NiV2O6(20-1) surface (C2/m) | HSE06, as a correction to r2SCAN+rVV10 | ionisation energy by HSE06: 9.94 eV | electron affinity by HSE06: 6.40 eV
Sc4VC4Br (R-3m) | DFT-r2SCAN | shear modulus: 92 GPa | Young's modulus: 226 GPa
LiMgInTe3 (C222_1) | HSE06+D3 | formation energy: -0.79 eV per atom
As2O5 (C2/c) | r2SCAN+rVV10 | formation energy: -1.24 eV per atom [lab value: As2O5 (amorphous): formation enthalpy = -925 kJ/mol (298.15 K)]